First-principles data

crystal, space group, case, functional, remark, result
the second transition state in the aqueous cleavage of the Si-N bond of Si(CH3)2(NH2)-NHSiH3 (a cluster model of SiCN) by F⁻ with NH4⁺, -, "3 further explicit waters, etchant at 1 mol/L, its parts already together, associative path; at this point: Si-N breaks", B3LYP-D4/C-PCM, -, Si-N distance (bond to the leaving group) 2.470 Å; magnitude of the imaginary frequency 82 cm-1
"H-covered ZrN(100) at a coverage of 7.2 H atoms/nm², starting from the clean surface", -, 0.84 nm² supercell, r2SCAN+rVV10, "a rebuilt layer, which a real surface needn't reach; from a provisional projection", mean ICOHP of the intact back bonds to N before the modification (surface Zr bonded to 1 H of the added atoms) -3.69 eV; mean ICOHP of the intact back bonds to N after the modification (surface Zr bonded to 1 H of the added atoms) -3.59 eV
monoclinic hafnium dioxide, P2₁/c, "Cu–La defect pair (Cuᵢ–La_Hf), net magnetization 1 μB (q = +1), 0 μB (q = 0)", r2SCAN + one-dimensional multiphonon theory with HSE06 coupling, "one vibration describes it poorly; the host also self-traps holes; from an extrapolated curve; depends on where the coupling is taken; such values missed their lab check badly, and real capture can be far faster", direct multiphonon capture cross-section at 300 K (hole capture at charge 0) 4.3e-16 cm²
wurtzite AlN with Sr on 8.33% of the cation sites and Ge on 8.33% of the cation sites, -, "stress-free, one quasi-random Al40Sr4Ge4N48 cell, uniform polarization reversal through the layered hexagonal structure", HSE06 on r2SCAN+rVV10 geometries, -, calculated band gap (at the transition state) 3.23 eV
hydroxyl-terminated α-Al₂O₃(0001) (15.3 μ-OH/nm²), -, "band of the O-H stretch of hydrogen-bonded OH bonded to two Al (one mode per cell) at the reacting site before the step Ru(chd)(CO)3 → Ru(chd)(CO)2* + CO (chd = 1,3-cyclohexadiene), 1.4 nm² surface cell", r2SCAN+rVV10, such values missed their lab check in r2SCAN+rVV10; rough for a hydrogen-bonded group, anharmonic wavenumber (Morse estimate) 3375 cm-1
aluminium nitride (AlN), -, "Sb dopant on a N site (Sb_N), charge -1, spin 1/2, about Cs symmetry, nucleus: Al with 3 N at 1.92 to 1.93 Å, 1 Sb at 2.41 Å and 2 Al at 2.61 to 2.63 Å, with the most spin", HSE06, the isotropic part lacks core polarization, principal ²⁷Al hyperfine value (smallest in size) 292 MHz; principal ²⁷Al hyperfine value (middle in size) 292 MHz; principal ²⁷Al hyperfine value (largest in size) 382 MHz
Si–O bond cleavage in water of the SiON model cluster Si(NH₂)(OH)₂–OSiH₃ by HF₂⁻ accompanied by NH₄⁺, -, "3 additional explicit water molecules, 1 M preassociated etchant, associative pathway", ωB97M-V/SMD//B3LYP-D4, this method missed its lab check, electronic energy of the reactant complex relative to the separated reactants -63.7 kJ/mol; electronic energy of the first transition state relative to the separated reactants (Si-F forms) -53.0 kJ/mol; electronic energy of the first intermediate relative to the separated reactants (adduct) -110.2 kJ/mol; electronic energy of the second transition state relative to the separated reactants (Si-F forms) -66.0 kJ/mol; electronic energy of the second intermediate relative to the separated reactants (adduct) -112.3 kJ/mol; electronic energy of the third transition state relative to the separated reactants (Si-O breaks) -44.9 kJ/mol
the gas-phase protolysis SiBr(NH2)3 + NH3 → Si(NH2)4 + HBr, -, -, transition-state theory with Eckart tunneling on r2SCAN-D4//ωB97X-D3(BJ), the same calculation in ωB97M-V missed its lab check on rates, "log10 of the rate constant in cm³ molecule⁻¹ s⁻¹ (100 °C, high-pressure limit) -21.1; log10 of the rate constant in cm³ molecule⁻¹ s⁻¹ (200 °C, high-pressure limit) -19.6; log10 of the rate constant in cm³ molecule⁻¹ s⁻¹ (300 °C, high-pressure limit) -18.6; log10 of the rate constant in cm³ molecule⁻¹ s⁻¹ (400 °C, high-pressure limit) -17.8"
hydroxylated (0001) slab of hexagonal La₂O₃ (OH coverage: 10.0 nm⁻²), -, "surface O atom (bonded to H and 2 La, and to Zr of the adsorbate; donating an H bond to O; level with the adsorbate-free surface's top heavy atom; one of 2 alike) beside the adsorbed product of the step O-H* + ZrCl4 → O-ZrCl3* + HCl, coverage 0.83 × 10¹⁴ cm⁻²", r2SCAN on r2SCAN+rVV10 geometries, "one of several forms of this termination; the surface is metastable, as it has a lower form; the product may have lower forms; a little less sure, as it converged slowly", "Bader charge of O (with the core hole, counting its charge) -0.84 e"
a single Al adatom on W(110) under 3% of biaxial compression, -, -, r2SCAN+rVV10, -, distance to the nearest W atom (at the easiest hop's saddle) 2.56 Å; height above the clean surface's outermost atom (at the easiest hop's saddle) 2.16 Å; Bader charge (at the easiest hop's saddle) 0.80 e; magnitude of its Hirshfeld spin moment (at the easiest hop's saddle) 0.17 μB
solid Hf(C8H13O3)2(OiPr)2 (C8H13O3 has SMILES CC([O-])=CC(=O)OC(C)(C)C), -, "molecular crystal, space group C2/c, 2 formula units per primitive cell", r2SCAN-D4//rev-vdW-DF2, "the same calculation in rev-vdW-DF2 missed its lab check on differences between like compounds; melting and decomposition are ignored; this method overstates metal-organics' vapor pressures, on average over tenfold", log10 of the vapor pressure in Pa (25 °C) -1.4
tantalum aluminum carbide (Ta₂AlC), P6₃/mmc, Au dopant on an Al site (Au_Al), r2SCAN, -, magnetic moment of Au 0 μB; relaxation volume 3.3 Å³; shortest Au-Ta distance 2.88 Å; shortest Au-Al distance 2.99 Å
amorphous indium gallium oxide with an atomic In:Ga ratio of 1:1, -, metal with a share of the trapped electrons at an O vacancy holding one H (charge -1; with two electrons trapped on metals), HSE06 ΔSCF on r2SCAN geometries, "not checked against measurements; a learned potential made the glass; without the cell's charged background, about 0.2 eV higher per unit of positive charge; some sites may ionize in a larger cell; some sites aren't minima in HSE06; some sites include a lasting rearrangement of the glass; most sites are probably less stable than at charge +1", "core-level Ga 2p binding-energy shift (relative to its element's mean in the defect-free film, mean over 24 sites where that is Ga) -0.57 eV; core-level Ga 2p binding-energy shift (relative to its element's mean in the defect-free film, lowest of 24 sites where that is Ga) -1.33 eV; core-level Ga 2p binding-energy shift (relative to its element's mean in the defect-free film, highest of 24 sites where that is Ga) 0.20 eV; core-level Ga 2p binding-energy shift (relative to its element's mean in the defect-free film, mean over the 15 sites where it's bonded to 3 O) -0.51 eV; core-level Ga 2p binding-energy shift (relative to its element's mean in the defect-free film, mean over the 6 sites where it's bonded to 4 O) -0.78 eV; core-level In 3d binding-energy shift (relative to its element's mean in the defect-free film, mean over 36 sites where that is In) -0.51 eV"
hafnium orthosilicate (HfSiO₄), I4₁/amd, "Y–B defect pair (Y_Hf–B_Si), charge 0, Cs symmetry, local vibrational mode: the 2nd highest of 3", PBEsol at r2SCAN's lattice, "its lab check passed, but had no case like this; may lie within the host's longitudinal optical band", harmonic wavenumber 1146 cm-1
the reaction NH3* → NH2* + H* on Mo(110) precovered with 12.5 CO per nm², -, 1.12 nm² cell, RPBE//rev-vdW-DF2, not checked against measurements, reaction energy (each species adsorbed separately) 0.25 eV
Mo₃Al intermetallic, Pm3̄n, Ga dopant on a Mo site (Ga_Mo), optB86b-vdW on r2SCAN geometries, not checked against measurements, solution energy (against bulk Ga and bulk Mo) 1.32 eV
solid Bi(C3H5O)3 (C3H5O has SMILES C=CC[O-]), -, "molecules joined by long bonds, space group P-1, 8 formula units per primitive cell, an ordered model of a disordered crystal", r2SCAN+rVV10//rev-vdW-DF2, the same calculation in rev-vdW-DF2 missed its lab check on differences between like compounds, static sublimation energy (no vibrations) 176.4 kJ/mol; sublimation enthalpy at 298 K (estimated as the static energy minus 2RT) 171.5 kJ/mol
S-doped cubic BN (F-43m) with 3.12% of the N sites substituted (2.7×10²¹ cm⁻³), -, "neutral dopants in a periodic supercell, undoped r2SCAN lattice parameters, without SOC", LAK on r2SCAN geometries, not checked against measurements, shift of the valence band edge on doping (aligned at the host's cores) 0.017 eV; spectral weight kept by the valence band edge 98 %; share of the valence band edge on S 4.0 %; shift of the conduction band edge on doping (aligned at the host's cores) -0.286 eV; spectral weight kept by the conduction band edge 98 %; share of the conduction band edge on S 8.1 %
β-gallia, -, "Zn–Ge defect pair (Zn_Ga–Ge_Ga), charge +1, spin 1/2, on the Ga site with 4 O at a mean 1.84 Å and the Ga site with 4 O at a mean 1.84 Å, about C1 symmetry, nucleus: Zn with 4 O at 1.87 to 2.01 Å, part of the defect, 2.01 Å from the atom with the most spin", PBEsol on HSE06 geometries, the isotropic part lacks core polarization, isotropic ⁶⁷Zn hyperfine coupling a -11.4 MHz; axial ⁶⁷Zn hyperfine coupling b (A∥ = a + 2b) -2.38 MHz
"adsorbate-free W₂N(001) (tetragonal, β-Mo₂N prototype)", -, "ordered monolayer of the thiol C18H38S (R-SH → RS* + ½ H2, R = octadecyl), 5.46 × 10¹⁴ molecules/cm², 1 per cell", rev-vdW-DF2, this kind of calculation missed its lab check; such tilts were far too large, tilt of the tails from the surface normal 22 degrees
boron nitride (BN), F4̄3m, "PKA on the N sublattice, 32.6 eV PKA bonded to 4 B, 184-atom supercell, 0 K, recoil along [0.75 0.4 1], 54° from the direction to a bonded neighbor, impact parameter 0.9 Å relative to the N atom 2.4 Å ahead, single trajectory", r2SCAN molecular dynamics, -, potential energy over the perfect crystal's (at 2.66 fs) 4.50 eV; potential energy over the perfect crystal's (at 3.74 fs) 7.71 eV; potential energy over the perfect crystal's (at 5.46 fs) 12.66 eV; potential energy over the perfect crystal's (at 8.05 fs) 18.73 eV; potential energy over the perfect crystal's (at 12.15 fs) 21.36 eV; potential energy over the perfect crystal's (at 17.72 fs) 20.90 eV
amorphous In-Ga oxide (In:Ga = 1:5), -, "In atom (bonded to 6 O at 2.07 to 2.55 Å), defect-free, quenched sample 5", LAK on r2SCAN geometries, "such values missed their lab check, which had only other elements; a learned potential made the glass", quadrupole coupling C_Q of ¹¹⁵In -253 MHz
interstitial O in amorphous In-Zn-O with an In/Zn atomic ratio of 5/1, -, "at a site where it rests at charge 0 as a peroxide ion, with O bonded to Zn at 1.98 Å, Zn at 2.05 Å, In at 2.22 Å, and O bonded to Zn at 2.01 Å, In at 2.42 Å, In at 2.44 Å", DD-PBE0, "a learned potential made the glass; not checked against measurements, and a related check on crystals missed; a single hole may be bound too weakly; one site in one model; includes a lasting rearrangement of the glass; a lower form of another sort isn't counted", transition level below conduction band (-1/-2) 1.34 eV; transition level above valence band (-1/-2) 1.20 eV
a free-standing (0001) film of 6 cation layers cut from wurtzite (P63mc) ZnO, -, "2×2 cell, with 2 × (OH⁻ added on the positive face and H⁺ added on the negative face) per 36 Å² cell", one-shot HSE06 on r2SCAN+rVV10 orbitals and geometries, not checked against measurements; sensitive to the arrangement of H; the k-mesh can miss a band edge, "electron affinity (from the bulk band edge, polarization's positive face) 2.80 eV; electron affinity (from the bulk band edge, polarization's negative face) 3.33 eV"